1. indium zinc oxide (amorphous, 1 In per 3 Zn), O atom (neighbours Zn at 1.90 Å (which has 4 O), Zn at 2.01 Å (4 O), Zn at 2.02 Å (4 O), In at 2.08 Å (5 O); 2.39 Å from the defect) at an O vacancy (charge +2; the missing O was bonded to 2 In and 2 Zn; nearest metals Zn at 2.1 Å, Zn at 2.5 Å, In at 2.5 Å, Zn at 2.9 Å and In at 2.9 Å): LAK ΔSCF on r2SCAN geometries (remark: not checked against measurements; a learned potential made the glass; includes a lasting rearrangement of the glass; without the cell's charged background, about 0.2 eV higher per unit of positive charge) ΔBE(O 1s) relative to the O mean in the defect-free film 0.47 eV
2. SiO₂ layer on the (110) surface of silicon, O atom (bonded to 1 B at 1.36 Å and 1 Si at 1.63 Å with an angle of 141°; bonded to the added B; 1.7 Å into the amorphous SiO2 from the interface) at a Si dangling bond (backed by two O and one Si) with B in place of the Si (charge 0; 1.0 Å into the amorphous SiO2 from the interface) in a stack: r2SCAN ΔSCF on HSE06 geometries (remark: atoms' shifts narrowly missed their lab check; one small model of the interface) O 1s BE shift (reference: mean peak position inside the amorphous SiO₂, defect absent) -0.37 eV
3. indium gallium oxide (amorphous, 3 In per 1 Ga), O atom (neighbours In at 2.22 Å (which has 5 O), In at 2.22 Å (5 O), In at 2.23 Å (5 O), In at 2.25 Å (6 O); 2.55 Å from the defect) at an O vacancy holding one H (charge +1; as H on metal; the missing O was bonded to 4 In; nearest metals In at 2.0 Å, In at 2.2 Å, In at 2.4 Å, In at 2.6 Å and In at 3.3 Å): HSE06 ΔSCF on r2SCAN geometries (remark: not checked against measurements; a learned potential made the glass; without the cell's charged background, about 0.2 eV higher per unit of positive charge) ΔBE(O 1s) relative to the O mean in the defect-free film 0.42 eV
4. amorphous Al₂O₃ on an amorphous InGaZnO₄ substrate, O atom (bonded to 1 H at 0.99 Å and 2 Al at 1.77 to 1.99 Å; bonded to the added H; 4.1 Å into the amorphous Al2O3 from the interface) at an O vacancy with added H (charge +3; 3.4 Å into the amorphous Al2O3 from the interface) in a stack: r2SCAN ΔSCF on HSE06 geometries (remark: atoms' shifts narrowly missed their lab check; one small model of the interface; includes a wider rearrangement of the stack; atoms move off their sites; the passivant doesn't stay bonded at the defect) change in the same atom's O 1s binding energy on introducing the defect 1.73 eV
5. amorphous In-Ga-Zn-O (In:Ga:Zn = 4:1:1), O atom (of those within 4 Å) whose 1s level changes most at an O vacancy holding two H (charge 0): HSE06 ΔSCF on r2SCAN geometries (remark: not checked against measurements; a learned potential made the glass; some sites include a lasting rearrangement of the glass) site-averaged O 1s CLS (7 sites, site BE minus mean O BE in the defect-free film) 0.14 eV, shift in O 1s core-electron binding energy (ΔCEBE) from the O average of the film without defects, minimum of 7 sites -0.21 eV, O 1s BE shift vs. the defect-free film's O mean (highest of 7 sites) 0.78 eV, 1σ scatter in ΔEB(O 1s) over 7 sites 0.33 eV
6. amorphous In-Ga-Zn-O (In:Ga:Zn = 2:3:1), O atom (neighbours Ga at 1.87 Å (which has 5 O), Ga at 1.92 Å (4 O), Zn at 2.05 Å (5 O); 2.42 Å from the defect) at an O vacancy holding one H (charge -1; as H on metal; the missing O was bonded to 1 In, 2 Ga and 1 Zn; nearest metals Zn at 1.6 Å, Ga at 2.0 Å, Ga at 2.1 Å, In at 2.5 Å and Ga at 2.9 Å): HSE06 ΔSCF on r2SCAN geometries (remark: not checked against measurements; a learned potential made the glass; it may ionize in a larger cell; metals trap two of the electrons, and in HSE06 such forms are almost never as stable as charge +1; without the cell's charged background, about 0.2 eV higher per unit of positive charge) ΔBE(O 1s) relative to the O mean in the defect-free film -0.13 eV
7. amorphous Ga-Zn oxide (Ga:Zn = 1:1), O atom (neighbours Ga at 1.85 Å (which has 4 O), Ga at 1.89 Å (4 O), Ga at 1.98 Å (3 O); 3.07 Å from the defect) at an O vacancy (charge 0; the missing O was bonded to 1 Ga and 3 Zn; nearest metals Zn at 1.6 Å, Ga at 1.6 Å, Zn at 1.8 Å, Ga at 3.0 Å and Zn at 3.0 Å): HSE06 ΔSCF on r2SCAN geometries (remark: not checked against measurements; a learned potential made the glass) ΔBE(O 1s) relative to the O mean in the defect-free film 0.38 eV
8. indium gallium oxide (amorphous, 1 In per 1 Ga), O atom (of a hydroxyl; neighbours Ga at 2.01 Å (which has 5 O), In at 2.13 Å (5 O), In at 2.44 Å (6 O); H at 0.982 Å; 0.98 Å from the defect) at interstitial H (charge -1; as a hydroxyl; nearest metals Ga at 2.3 Å, Ga at 2.5 Å, In at 2.6 Å, Ga at 2.6 Å and In at 2.9 Å): LAK ΔSCF on r2SCAN geometries (remark: a learned potential made the glass; metals trap two of the electrons, and in HSE06 such forms are almost never as stable as charge +1; includes a lasting rearrangement of the glass; without the cell's charged background, about 0.2 eV higher per unit of positive charge) ΔBE(O 1s) relative to the O mean in the defect-free film 0.97 eV
9. cubic Y2O3 (Ia-3), Ge on Y's site next to Ge on Y's site, charge -2, on the Y site with 6 O at 2.25 to 2.33 Å and the Y site with 6 O at 2.28 Å, atom: O with 1 Ge at 1.86 Å and 2 Y at 2.18 to 2.44 Å, 1.9 Å from the defect: PBEsol ΔSCF on r2SCAN geometries (remark: such values missed their lab check) ΔBE(O 1s) vs. defect-free bulk -0.88 eV
10. hydroxylated hexagonal La2O3(0001), with 10.0 OH per nm², O atom (bonded to Mo, and to La of the surface) of intact adsorbed MoO2Cl2, coverage 0.83 per nm²: PBEsol ΔSCF on r2SCAN+rVV10 geometries (remark: not checked against measurements; one of several forms of this termination; the surface is metastable, as it has a lower form; partly dissociated, with a bond stretched by over 18%; a bond of the surface opens; a little less sure, as it converged slowly) O 1s binding energy shift relative to O bonded to Mo in gas-phase MoO₂Cl₂ -4.20 eV
11. monoclinic zirconium oxide, scandium incorporated on the zirconium sublattice complexed with chlorine incorporated on the oxygen sublattice, charge +2, on the O site with 3 Zr at 2.05 to 2.16 Å, atom: O with 1 Cl at 1.73 Å, 2 Zr at 2.20 to 2.39 Å and 1 Sc at 2.34 Å, 1.7 Å from the defect: HSE06 ΔSCF on r2SCAN geometries (remark: such values missed their lab check) oxygen 1s core-electron binding energy minus its value at the same site in the defect-free lattice 2.42 eV, O 1s binding energy minus its site-averaged value in the defect-free lattice 2.17 eV
12. hydroxylated β-Ga2O3(010), with 5.8 terminal OH and 5.8 bridging OH per nm², O atom (bonded to C, and to Ga of the surface; accepting an H bond from O) of intact adsorbed HCOOH, coverage 0.73 per nm²: PBEsol ΔSCF on r2SCAN+rVV10 geometries (remark: not checked against measurements; partly dissociated, with a bond stretched by over 18%; at best metastable, as a reacted form is lower) O 1s binding energy shift relative to O bonded to C in gas-phase HCOOH -1.15 eV
13. bare Pt(111) surface, O atom (bonded to C, and to Pt of the surface; accepting an H bond from O) of intact adsorbed hexafluoroacetylacetone (enol), adsorbate coverage of 0.94 per nm²: PBEsol ΔSCF on r2SCAN+rVV10 geometries (remark: not checked against measurements) core-level O 1s binding-energy shift (relative to O bonded to C in gaseous Hhfac, after adding the adsorbate-free surface's work function) -2.69 eV
14. Si₄O₅N₂ layer on the (001) surface of silicon, O atom (bonded to 2 Si at 1.59 to 1.66 Å with an angle of 149°; 2.7 Å from the defect's centre; 0.7 Å into the amorphous Si4O5N2 from the interface) at a regular Si-Si bond with added F (charge -1; 1.0 Å into the Si from the interface) in a stack: PBEsol ΔSCF on HSE06 geometries (remark: atoms' shifts narrowly missed their lab check; one small model of the interface; atoms move off their sites; a bond of the stack has broken) O 1s BE shift (reference: mean peak position inside the amorphous Si₄O₅N₂, defect absent) -1.62 eV, initial-state component of the O 1s binding-energy shift, referenced to the average peak position inside the pristine a-Si₄O₅N₂ -1.04 eV, core-hole screening part of the oxygen 1s XPS peak shift from the mean position inside the defect-free amorphous Si₄O₅N₂ layer -0.58 eV
15. HfO2/SiO2 on Si(001), O atom (bonded to 2 Si at 1.62 to 1.70 Å and 1 Hf at 2.42 Å; 2.5 Å from the defect's centre; 0.9 Å into the amorphous SiO2 from the SiO2/HfO2 interface nearest the channel's upper face) at an O vacancy (charge 0; 1.6 Å into the amorphous SiO2 from the SiO2/HfO2 interface nearest the channel's upper face) in a stack: PBEsol ΔSCF on HSE06 geometries (remark: atoms' shifts narrowly missed their lab check; one small model of the interface) ΔEB(O 1s) relative to the average inside the defect-free amorphous SiO₂ on the upper channel surface 0.54 eV, O 1s initial-state shift relative to the mean line in the amorphous SiO₂ atop the channel, without the defect 0.89 eV, final-state contribution to the O 1s core-level shift, referenced to the mean line in the defect-free amorphous SiO₂ on the channel's upper face -0.35 eV
16. indium zinc oxide (amorphous, 1 In per 2 Zn), O atom (of a hydroxyl; neighbours Zn at 2.05 Å (which has 4 O), Zn at 2.10 Å (5 O), In at 2.30 Å (6 O); H at 0.969 Å; 0.97 Å from the defect) at interstitial H (charge +1; as a hydroxyl; nearest metals Zn at 2.4 Å, Zn at 2.5 Å, Zn at 2.6 Å, Zn at 2.7 Å and In at 2.7 Å): HSE06 ΔSCF on r2SCAN geometries (remark: a learned potential made the glass; without the cell's charged background, about 0.2 eV higher per unit of positive charge) ΔBE(O 1s) relative to the O mean in the defect-free film 2.03 eV
17. uncovered, distorted (100) face of TaN in its cubic phase, O atom (bonded to C and Si) of intact adsorbed Si(OEt)4, adsorbate coverage of 0.65 per nm²: PBEsol ΔSCF on r2SCAN+rVV10 geometries (remark: not checked against measurements; the thin slab distorts; the surface is metastable, as it has a lower form; the slab is probably too thin, so it may be 0.4 eV off; the hole is probably overscreened in this small cell) core-level O 1s binding-energy shift (relative to O bonded to C and Si in gaseous Si(OEt)4, after adding the adsorbate-free surface's work function) -0.77 eV
18. Ru(0001), with a full layer of H in fcc hollows, O atom (in a molecule with no bond to the surface; bonded to C and Hf; O-C 1.39 Å, O-Hf 1.90 Å) of intact adsorbed Hf(OMe)4, coverage 0.99 per nm²: PBEsol ΔSCF on r2SCAN+rVV10 geometries (remark: not checked against measurements; the hole is probably overscreened in this small cell) core-level O 1s binding-energy shift (relative to O bonded to C and Hf in gaseous Hf(OMe)4, after adding the adsorbate-free surface's work function) 0.37 eV